Task: estimate the PET-OMat-S (machine-learned potential) result for Sn<sub>4</sub>Pd<sub>2</sub>Ir (R-3m, rhombohedral) (remark: without LO-TO splitting).
Answer: ω<sub>max</sub>(Γ) 168 cm⁻¹

Q: What does PBEsol give for ZnMn<sub>2</sub>Zr<sub>3</sub> (P4/mmm, tetragonal) (remark: without LO-TO splitting)?
A: The ω<sub>max</sub>(Γ) is 239 cm⁻¹.